Calculated properties

w-Al0.75Sc0.25N with 6.25% Zr and 2.08% compensating vacancies on the cation sublattice, (0001) film, -3% biaxial strain, one Al32Sc12Zr3N48 SQS | DFT-r2SCAN (remark: not checked against measurements) | static permittivity perpendicular to c (at fixed strain): 9.46 | static permittivity along c (at fixed strain): 13.20